First-principles data

wurtzite GaN (P6₃mc), complex formed by a beryllium interstitial and substitutional lithium on the gallium site, charge +1, spin 1/2, about Cs symmetry, nucleus: Ga with 4 N at 1.94 to 1.95 Å, 4.73 Å from the atom with the most spin, mean of 2 alike by DD-PBE0 on HSE06 geometries (remark: the isotropic part lacks core polarization) => A_iso(⁶⁹Ga) -7.54 MHz, b(⁶⁹Ga) (axial hf term, A∥ = a + 2b) 2.32 MHz
monoclinic Ga₂O₃, complex formed by substitutional magnesium on the gallium site and substitutional hafnium on the gallium site, charge +1, spin 1/2, on the Ga site with 6 O at a mean 2.00 Å and the Ga site with 6 O at a mean 2.00 Å, about C1 symmetry, nucleus: Ga with 6 O at 1.93 to 2.09 Å, 2.09 Å from the atom with the most spin by r²SCAN on HSE06 geometries (remark: the isotropic part lacks core polarization; in a test radical the isotropic part was over 25% off the all-electron value) => A_iso(⁶⁹Ga) -42.5 MHz, b(⁶⁹Ga) (axial hf term, A∥ = a + 2b) -0.60 MHz
theta-Al2O3 (C2/m), Ga on Al's site next to a vacancy of O, charge +1, spin 1/2, on the Al site with 4 O at a mean 1.77 Å and the O site with 3 Al at a mean 1.83 Å, about Cs symmetry, nucleus: Ga with 3 O at 1.83 to 1.87 Å, part of the defect and with the most spin by DD-PBE0 on HSE06 geometries (remark: this charge is never the stable one; the isotropic part lacks core polarization) => A_iso(⁶⁹Ga) 2281 MHz, b(⁶⁹Ga) (axial hf term, A∥ = a + 2b) 88.0 MHz
zinc-blende GaAs (F-43m), O on As's site next to Si on Ga's site, charge -1, spin 1/2, about Cs symmetry, nucleus: Ga with 4 As at 2.44 to 2.46 Å, 4.37 Å from the atom with the most spin, mean of 2 alike by PBEsol on HSE06 geometries (remark: this charge is never the stable one; not a gapped ground state in this method; the isotropic part lacks core polarization) => A_iso(⁶⁹Ga) 86.2 MHz, b(⁶⁹Ga) (axial hf term, A∥ = a + 2b) 1.72 MHz
zinc-blende GaP (F-43m), Te on P's site next to a vacancy of P, charge +1, spin 1/2, about C1 symmetry, nucleus: Ga with 3 P at 2.37 to 2.38 Å, with the most spin by hybrid DFT (HSE06) (remark: this charge is never the stable one; the isotropic part lacks core polarization) => A_iso(⁶⁹Ga) 1672 MHz, b(⁶⁹Ga) (axial hf term, A∥ = a + 2b) 74.5 MHz